Computed values

Ti2InN, (11-20)-oriented film, thickness t ≈ 9 Å (ordered-cell indices), Tl substitution at the outermost In sites
functional: r2SCAN
calculated band gap: 0.00 eV